First-principles data

K2CuVS4 (space group Fddd); r2SCAN meta-GGA; volume 24.9 Å³/atom
Be4HfN4 (space group R3m); r2SCAN meta-GGA; density 5.90 g/cm³; energy above competing phases 164 meV/atom; cohesive energy 5.75 eV/atom
PdTlPb (space group Fmmm); r2SCAN meta-GGA; bulk modulus 67 GPa
RbNaBa5Sc4Sn4 (space group I4mm); r2SCAN+rVV10 (remark: the magnetic order is undecided); largest atomic moment 0.45 μB; magnetisation 0.00 T; size of the spin polarisation at Fermi level 0.00 %; lead of parallel spins over the best other order -1 meV per magnetic atom
HfTaAuN(0001) (space group P-3m1); r2SCAN meta-GGA (remark: on (0001), next to Au); barrier to splitting gaseous H2O in r2SCAN 1.15 eV; barrier to splitting adsorbed H2O in r2SCAN 1.45 eV; transition-state energy for splitting H2O in r2SCAN 1.15 eV; energy of H2O's fragments side by side in r2SCAN 0.53 eV
Si2Te2SeS (space group C2); HSE06 hybrid DFT; theoretical band gap 2.10 eV
alpha-Mg3Sb2(0001); r2SCAN+rVV10; surface energy 0.53 J/m2
La6Ac2O10NF (space group P2/m), (001) surface; G₀W₀@r2SCAN, with the vacuum from r2SCAN; ionisation energy by G0W0 at the most stable face 4.66 eV; electron affinity by G0W0 0.78 eV
In2AlSb3 (space group I-4m2), (110) surface; r2SCAN+rVV10; surface energy 0.75 J/m2
Ca24Sn3PoO32 (space group Pm-3m); r2SCAN meta-GGA; magnetic moment 0.00 μB/atom
P4S3 (space group Pnma); r2SCAN+rVV10; bulk modulus 11 GPa [experiment: P4S3 (α, Pnma): bulk modulus 5.9 GPa (298 K, isothermal)]
K2Ba5F12 (space group R-3m); HSE06 hybrid DFT; theoretical least direct gap 7.73 eV
W2Sb2O11 (space group R32); r2SCAN+D4; volume 14.5 Å³/atom
LuSc22MoSe24S24 (space group P1); r2SCAN meta-GGA (remark: the magnetic order is undecided); magnetic moment 0.04 μB/atom
La17GdO24Cl6 (space group P2/m); HSE06, on the structure from r2SCAN, of the electrons alone, at long wavelengths; refractive index 1.932; birefringence 0.154
TlMg7RhSn15O40 (space group Pm); r2SCAN meta-GGA; density 5.73 g/cm³; energy above competing phases 84 meV/atom; cohesive energy 4.80 eV/atom
RbKBa4SbAsO2 (space group Pmma); r2SCAN+rVV10; volume 29.9 Å³/atom
ZrPdAgAu (space group Pmn21), (010) surface; r2SCAN meta-GGA; surface energy 1.39 J/m2
NaYBr4 (space group P2/c); r2SCAN+U, at the ground state's structure; estimated depth of Ce³⁺'s 5d level below the conduction band 1.02 eV
TlNbO4(010) (space group P2/c); r2SCAN meta-GGA; ionization potential 7.17 eV
MgBe3TeSe3 (space group Pmn21); r2SCAN meta-GGA; density 4.19 g/cm³; energy above competing phases 70 meV/atom; cohesive energy 3.77 eV/atom
Mg2HgTe3 (space group Cc); HSE06 hybrid DFT; theoretical least direct gap 2.07 eV; theoretical band gap with spin-orbit coupling 1.79 eV
Ni2FeO4 (space group Fd-3m); r2SCAN meta-GGA; bulk modulus 206 GPa
CuGa14TaN16 (space group Pmm2); r2SCANh; magnetic moment 0.00 μB/atom